{"formula": "CHCHCHC_ad → CHCHC_ad + CH_ad on NiSi(010) (Ni/Si-term., b < a < c)", "xc": "r2SCAN+rVV10//rev-vdW-DF2", "remark": "not checked against measurements; the surface itself rearranges", "Δ_rE for separately adsorbed species [eV]": -0.04}
{"formula": "the reaction Ir(Cp)* + O* → Ir* + cyclo[CH(O)CHCHCHCH]* on Ir(211)", "xc": "rev-vdW-DF2", "remark": "this method puts whole depositions too far uphill", "Δ_rE for separately adsorbed species [eV]": 0.86}
{"formula": "*CHC → *C2 + *H over Rh(211)", "xc": "RPBE//rev-vdW-DF2", "remark": "not checked against measurements", "Δ_rE for separately adsorbed species [eV]": 0.48}
{"formula": "CH2CC(a) → CHCC(a) + H(a) on the Al-terminated (100) face of RuAl", "xc": "optB88-vdW//rev-vdW-DF2", "remark": "not checked against measurements", "Δ_rE for separately adsorbed species [eV]": 0.26}
{"formula": "bare TiN(100) surface", "case": "reaction Ru(tmm)(CO)3 → Ru(tmm)(CO)2* + CO* (Ru(tmm)(CO)3 = tricarbonyl(trimethylenemethane)ruthenium), 1.16 nm² cell", "xc": "optB88-vdW//r2SCAN+rVV10", "remark": "not checked against measurements", "ΔE_r for forming the adsorbed products from the non-interacting reactants, with the surface annealed [eV]": -1.33}
{"formula": "conversion of adsorbed TaCl5 and adsorbed AlH2 into adsorbed TaCl4 and adsorbed AlH2Cl on Al-terminated Al3Ta(110)", "xc": "r2SCAN+rVV10//rev-vdW-DF2", "remark": "this method puts whole depositions too far uphill; the program warned about an electronic state", "Δ_rE for separately adsorbed species [eV]": -1.53}
{"formula": "the reaction Al(acac)(CH3)* → Al(CH3)* + acac* on Al/Rh-terminated RhAl(110)", "case": "acac: acetylacetonate", "xc": "r2SCAN+rVV10//rev-vdW-DF2", "remark": "this method puts whole depositions too far uphill", "Δ_rE for separately adsorbed species [eV]": 0.91}
{"formula": "surface reaction SiH(ads) → H(ads) + Si(ads) on Ru(10-15)", "xc": "RPBE//rev-vdW-DF2", "remark": "not checked against measurements", "Δ_rE for separately adsorbed species [eV]": -0.41}
{"formula": "amorphous Si3N4 with 4.3 NH2 and 4.3 NH per nm²", "case": "reaction [C5H7O2]* + RuCpEt(CO)2 → [C5H7O2]Ru(C5H5)Et(CO)* + CO (RuCpEt(CO)2 = dicarbonyl(cyclopentadienyl)(ethyl)ruthenium) at a full inhibitor layer of acetylacetone (enol) (bound by Hacac + NH2* → C5H7O2* + NH3; 3.4 per nm²), less one molecule per cell,, 1.16 nm² cell", "xc": "rev-vdW-DF2//r2SCAN+rVV10", "remark": "not checked against measurements; its edge-sharing tetrahedra may be unusually reactive; one patch of a glass that a learned potential made; the slab has a lower form", "E(adsorbed products) − E(separated reactants) [eV]": 0.96}
{"formula": "amorphous Y2Si2O7", "case": "reaction Si-O + H2O → Si-OH + H-O of one molecule with one Si-O bond, at one 1.62 Å bond picked for a low transition state, with the attacked Si bonded to 4 O, and the leaving O to 1 Si and 2 Y at angles of 94° and 126° to the bond", "xc": "r2SCAN on r2SCAN+rVV10 geometries", "remark": "the same calculation in r2SCAN+rVV10 missed its lab check on reaction energies; a learned potential made the glass; other bonds change too; the search is unsure in glasses with a metal; the attacked bond doesn't fully break", "net reaction energy E_rxn (reference: molecule in vacuum and empty glass matrix, negative values favorable) [eV]": 0.37}
{"formula": "Si32P4O74 model of phosphosilicate glass with one phosphorus atom per eight silicon atoms", "case": "reaction P-O + H2 → P-H + H-O of one molecule with one P-O bond, at one 1.58 Å bond picked for a low product, with the attacked P bonded to 4 O, and the leaving O to 1 P and 1 Si at an angle of 147° to the bond", "xc": "PBE0-D3(BJ) on r2SCAN+rVV10 geometries", "remark": "the same calculation in r2SCAN+rVV10 missed its lab check on reaction energies; the glass is a bond-switching model", "net reaction energy E_rxn (reference: molecule in vacuum and empty glass matrix, negative values favorable) [eV]": -0.23}
{"formula": "bare W(110)", "case": "reaction [C4H10O3P]* + Mo(PhEt)2 → [C4H10O3P]Mo(PhEt)* + PhEt (Mo(PhEt)2 = bis(ethylbenzene)molybdenum) at a full inhibitor layer of butylphosphonic acid (bound by BuPO3H2 → PC4H10O3* + ½ H2; 5.4 per nm²), less one molecule per cell,, 1.48 nm² cell", "xc": "r2SCAN+rVV10", "remark": "not checked against measurements; the reference layer relaxed to a lower form", "net reaction energy with reactants and products at infinite separation [eV]": 2.45}
{"formula": "dissociation of adsorbed Mo(CH3C(O)CHC(CH2)O) into Mo* and CH3C(O)CHC(CH2)O* on Mo(321)", "xc": "rev-vdW-DF2", "remark": "this method puts whole depositions too far uphill", "Δ_rE for separately adsorbed species [eV]": 0.03}
{"formula": "NHCHCHN* → NCHCHN* + H* on Al/Ni-terminated NiAl(110)", "xc": "optB88-vdW//rev-vdW-DF2", "remark": "not checked against measurements", "Δ_rE for separately adsorbed species [eV]": -0.10}
{"formula": "α-cristobalite SiO2(101) surface with 4.9 single silanols/nm²", "case": "etch step (*O)3HfF + HF(g) + H2O(g) → (*O)2HfF2···*OH + H2O(g) (HF adding across the Hf-O back bond, with H2O as the proton's relay; Hf in place of the reacting Si atom), 1.63 nm² cell", "xc": "r2SCAN+rVV10", "remark": "not checked against measurements", "reaction energy ΔE_r (free reactants → free products) [eV]": -1.07, "reaction energy E_rxn (separated reactants to separated products, best of the sites sampled) [eV]": -1.40, "reaction energy from separated reactants to adsorbed products [eV]": -1.94}
{"formula": "amorphous HfAl2O5 network", "case": "reaction Al-O + NH3 → Al-NH2 + H-O of one molecule with one Al-O bond, at one 1.82 Å bond picked as typical, with the attacked Al bonded to 5 O, and the leaving O to 3 Al at angles of 98° and 132° to the bond", "xc": "rev-vdW-DF2 on r2SCAN+rVV10 geometries", "remark": "the same calculation in r2SCAN+rVV10 missed its lab check on reaction energies; a learned potential made the glass; other bonds change too; the search is unsure in glasses with a metal; the attacked bond doesn't fully break", "net reaction energy E_rxn (reference: molecule in vacuum and empty glass matrix, negative values favorable) [eV]": 1.80}
{"formula": "Si(100)-(2×1), with one H on each dimer atom", "case": "reaction Si-H* + MoO2Cl2 → Si-(MoO2Cl2·H)*, 1.18 nm² cell", "xc": "HSE06-D3(BJ)//r2SCAN+rVV10", "remark": "not checked against measurements", "E(adsorbed products) − E(separated reactants) [eV]": -0.81}
{"formula": "hydrogen transfer from adsorbed SiHCH3 to the Si-terminated (10-11) surface of hexagonal MoSi2 to form adsorbed SiCH3", "xc": "optB88-vdW//rev-vdW-DF2", "remark": "not checked against measurements", "Δ_rE for separately adsorbed species [eV]": -0.51}
{"formula": "*AlH3 → *AlH2 + *H over Cu(111)", "xc": "rev-vdW-DF2", "remark": "this method puts whole depositions too far uphill", "Δ_rE for separately adsorbed species [eV]": -0.05}
{"formula": "reaction Al(acac)I2* → Al(acac)I* + I* on Al-terminated θ-CuAl2(001)", "case": "acac: acetylacetonate", "xc": "r2SCAN+rVV10//rev-vdW-DF2", "remark": "this method puts whole depositions too far uphill; an adsorbate has partly split; the surface itself rearranges", "Δ_rE for separately adsorbed species [eV]": -0.31}
{"formula": "reaction (Cp)* → cyclo[CCHCHCHCH]* + H* on Si-terminated MnP-type RhSi(011) (axes b < a < c)", "xc": "RPBE//rev-vdW-DF2", "remark": "not checked against measurements", "Δ_rE for separately adsorbed species [eV]": 0.39}
{"formula": "the reaction RuH2(PF3)4* + H* → RuH(PF3)4* + H2* on Ru/Si-terminated CsCl-type RuSi(110)", "xc": "RPBE//rev-vdW-DF2", "remark": "this method puts whole depositions too far uphill", "Δ_rE for separately adsorbed species [eV]": -0.01}
{"formula": "SiHF* → SiH* + F* on Co/Si-terminated CoSi(100)", "xc": "r2SCAN+rVV10//rev-vdW-DF2", "remark": "not checked against measurements; the slab's lower magnetic state isn't used", "Δ_rE for separately adsorbed species [eV]": 0.49}
{"formula": "CH3CH(CH3)NCCH2(a) → CH3C(CH3)NCCH2(a) + H(a) on the Si-terminated (111) face of CoSi2", "xc": "optB88-vdW//rev-vdW-DF2", "remark": "not checked against measurements", "Δ_rE for separately adsorbed species [eV]": 0.66}